First-principles data

We ran r2SCAN+D3(BJ)-ATM on Sr3Au2Sn2 [C2/m] and found that its density of states within about 0.2 eV of the Fermi energy is 0.410 states/eV per atom. When Si substituting for Ge in Cu2GeS3 [Imm2] (1 in 5) is calculated with GGA-PBEsol, the energy of substitution is -0.72 eV. We ran r²SCAN on the VB(001) surface [Pnma] (film 4.3 angstroms in thickness) and found that its γ_surf is 4.19 J m-2. When NaAuO2 [Cmcm] is calculated with HSE06, the cell parameter a is 3.696 angstrom, the unit cell dimension b is 11.25 angstrom, the unit-cell edge length c is 5.865 angstrom, the crystallographic density D_x is 6.860 g/cm³, the avg. NN distance r_NN is 2.086 angstrom and the shortest interatomic distance is 1.986 angstrom. We ran AM05 on B substituting for C (next to 5 Al) in Al4Zr2C5 [R-3m] (1 in 15) (remark: doubtful: it includes the strain energy of another functional's geometry) and found that its energy of substitution is 2.13 eV. We ran HSE06 on MgCs4P2 [R-3m] and found that its Hill-averaged shear modulus G_H is 5.27 GPa, its Hill-averaged Young's modulus is 13.86 GPa, its elastic stiffness c11 is 20.96 GPa, its elastic stiffness c12 is 8.45 GPa, its elastic stiffness c13 is 6.10 GPa and its elastic stiffness c33 is 29.83 GPa. We ran GGA-PBEsol on substitutional Sn on the Zn site in ordered CaMg1.5Zn0.5 [R-3m] (1-in-4 replacement) and found that its density of states within about 0.4 eV of the Fermi energy is 0.619 states/eV per atom. We ran GW (G0W0@r2SCAN) on SnCd2Se4 [I-42m] and found that its theoretical largest eigenvalue gap in the neighborhood of the Fermi level is 2.075 eV and its theoretical HOMO-LUMO gap is 2.075 eV.